With PBEsol, we obtain for rhombohedral Co3 Cu1 Ni1 (R3m) (uniaxially strained by -1.6% along [0001]) a volume of 10.5 Å³ per atom. Calculations on monoclinic C1 Nb2 O2 Ta1 (Cm) with SevenNet-l3i5 (machine-learned potential) yield a volume of 11.0 Å³ per atom.